First-principles data

Formula; Space group; Method; Density of states within about 0.2 eV of the Fermi level [states/eV per atom]
TiB; Pnma; PBE; 0.496